Computed values

Q: What does r2SCAN meta-GGA give for Ge$_2$SnPbC$_2$ in #44 (superlattice with 1/1 periodicity) (remark: doubtful: the cells may differ in a second way, such as a distortion that only some of them made, so their differences needn't come from the stated change)?
A: The N(E) within ~0.4 eV of E$_F$ is 0.248 states/eV per atom.

Task: estimate the r2SCAN meta-GGA result for NbPtGe in #62.
Answer: N(E) within ~0.4 eV of E$_F$ 0.552 states/eV per atom

Task: estimate the SCAN result for CdHgSn2Se2 in Pccm (1 + 1 superlattice) (remark: doubtful).
Answer: N(E) within ~0.4 eV of E$_F$ 0.161 states/eV per atom

Q: What does OFR2 give for NiAs-type aluminum phosphide in #194?
A: The N(E) within ~0.4 eV of E$_F$ is 0.187 states/eV per atom.

Q: What does optB88-vdW give for TaNbS4 in P3m1 (4 + 4 superlattice)?
A: The N(E) within ~0.4 eV of E$_F$ is 0.564 states/eV per atom.

Q: What does MVS give for Y$_6$Ga$_2$CN in #123 (superlattice with 1/1 periodicity)?
A: The N(E) within ~0.4 eV of E$_F$ is 0.294 states/eV per atom.

Q: What does mBEEF give for Cu5In in P-62m?
A: The N(E) within ~0.4 eV of E$_F$ is 0.285 states/eV per atom.

Q: What does HISS give for GdErB$_3$C$_2$ in #38 (superlattice with 1/1 periodicity)?
A: The N(E) within ~0.4 eV of E$_F$ is 0.203 states/eV per atom, the near-E$_F$ spin polarization is 9.86 % and the maximum spin magnetic moment on a single atom is 6.976 μB.

Q: What does vdW-DF2 give for Ca$_2$Al$_4$SnGe in #65?
A: The N(E) within ~0.4 eV of E$_F$ is 0.474 states/eV per atom.

Q: What does WC give for Li2Cd2Ag in P4/m (1 + 1 superlattice)?
A: The N(E) within ~0.4 eV of E$_F$ is 0.306 states/eV per atom.

Task: estimate the r2SCAN meta-GGA result for Co$_2$Cu$_2$NiAg in #38 (superlattice with 1/1 periodicity) (remark: doubtful: it relaxed to a cell whose proportions differ from the given one's by over 8%).
Answer: N(E) within ~0.4 eV of E$_F$ 0.658 states/eV per atom, near-E$_F$ spin polarization -56.61 % and maximum spin magnetic moment on a single atom 1.946 μB

Q: What does r2SCAN meta-GGA give for Zr$_4$Ni in #87?
A: The N(E) within ~0.4 eV of E$_F$ is 1.234 states/eV per atom.

Q: What does MGGAC give for NbMoNi6 in P-3m1 (2 + 2 superlattice)?
A: The N(E) within ~0.4 eV of E$_F$ is 0.754 states/eV per atom.

Q: What does r2SCAN meta-GGA give for Fe$_3$Ir in #194?
A: The N(E) within ~0.4 eV of E$_F$ is 1.274 states/eV per atom.

Task: estimate the rSCAN result for Fe$_2$PtPdGe$_2$ in #99.
Answer: N(E) within ~0.4 eV of E$_F$ 0.590 states/eV per atom, near-E$_F$ spin polarization -61.02 % and maximum spin magnetic moment on a single atom 2.294 μB

Task: estimate the vdW-DF-cx result for TaNb in #166.
Answer: N(E) within ~0.4 eV of E$_F$ 0.956 states/eV per atom

Q: What does optB86b-vdW give for TaNbMo$_6$ in #123 (superlattice with 1/1 periodicity)?
A: The N(E) within ~0.4 eV of E$_F$ is 0.530 states/eV per atom.

Task: estimate the DFT-LDA result for SrInBi$_2$ in #123.
Answer: N(E) within ~0.4 eV of E$_F$ 0.435 states/eV per atom

Task: estimate the DFT-LDA result for HfTiGe$_4$ in #38.
Answer: N(E) within ~0.4 eV of E$_F$ 0.367 states/eV per atom

Q: What does r2SCAN meta-GGA give for IrRhSi$_2$ in #31 (superlattice with 2/2 periodicity)?
A: The N(E) within ~0.4 eV of E$_F$ is 0.307 states/eV per atom.

Task: estimate the PBEsol+SOC result for Co$_2$Al$_2$SiGe in #99 (superlattice with 1/1 periodicity) (remark: doubtful).
Answer: N(E) within ~0.4 eV of E$_F$ 0.500 states/eV per atom and maximum spin magnetic moment on a single atom 0.271 μB

Q: What does DFT-LDA give for Ti$_3$Ag$_3$Pt$_2$ in #166 (superlattice with 1/1 periodicity)?
A: The N(E) within ~0.4 eV of E$_F$ is 1.115 states/eV per atom.

Q: What does revTPSS give for Y$_2$Hf$_4$C$_3$N$_3$ in #10 (superlattice with 1/1 periodicity)?
A: The N(E) within ~0.4 eV of E$_F$ is 0.165 states/eV per atom.

Q: What does HISS give for LaCd$_3$ in #225?
A: The N(E) within ~0.4 eV of E$_F$ is 0.312 states/eV per atom.